First-principles data

DFT (r2SCAN) predicts that Co11PdGa24 (I4/mmm) has a shear modulus of 65 GPa and a Young's modulus of 168 GPa.
DFT (r2SCAN) gives Cs4ZnP2 (R-3m) a shear modulus of 6 GPa and a Young's modulus of 17 GPa.
DFT (r2SCAN) gives magnesium metastannate (R3c) a shear modulus of 99 GPa and a Young's modulus of 250 GPa.
r2SCAN+rVV10 gives Heusler ScAu2Al a shear modulus of 24 GPa and a Young's modulus of 68 GPa.
r2SCAN+rVV10 gives MgZr(SO4)3 (R-3) a shear modulus of 22 GPa and a Young's modulus of 55 GPa.
DFT (r2SCAN) gives B2 YAu (Pm-3m) a shear modulus of 35 GPa and a Young's modulus of 93 GPa.
DFT (r2SCAN) gives MgSc2Zr4O12 (P-1) a shear modulus of 81 GPa and a Young's modulus of 212 GPa.
DFT (r2SCAN) gives AcPdSi (P63/mmc) a shear modulus of 31 GPa and a Young's modulus of 84 GPa.
DFT (r2SCAN) gives ScHf3N4 (Pm-3m) a shear modulus of 185 GPa and a Young's modulus of 451 GPa.
DFT (r2SCAN) predicts that Na3Sr2SbO6 (C2/m) has a shear modulus of 37 GPa and a Young's modulus of 94 GPa.
DFT (r2SCAN) predicts that Ba8Sr23NiO32 (Pmmm) has a shear modulus of 49 GPa and a Young's modulus of 124 GPa.
r2SCAN+rVV10 predicts that CuNbO3F (P-1) has a shear modulus of 53 GPa and a Young's modulus of 138 GPa.
DFT (r2SCAN) gives HfZr3CN3 (Pm-3m) a shear modulus of 175 GPa and a Young's modulus of 429 GPa.
DFT (r2SCAN) gives V2Si (Pnma) a shear modulus of 116 GPa and a Young's modulus of 274 GPa.
DFT (r2SCAN) predicts that Mo3B (Cmcm) has a shear modulus of 118 GPa and a Young's modulus of 310 GPa.
DFT (r2SCAN) gives TcNi2 (Immm) a shear modulus of 116 GPa and a Young's modulus of 306 GPa.